First-principles data

At the ωB97M-V/SMD//B3LYP-D4 level, the first transition state in the aqueous cleavage of the In-As bond of InCl2(H2O)-AsH2 (a cluster model of InAs) by HCl (3 further explicit waters, etchant at 1 mol/L, its parts already together, a path on which the metal first binds the new group; at this point: In-Cl forms) shows a WBI of the In–As bond to the leaving group of 0.96, an IAO partial charge of the central In of 0.95 e, a leaving-arsenic IAO charge of -0.10 e and an In-Cl Wiberg bond order (forming bond) of 0.21.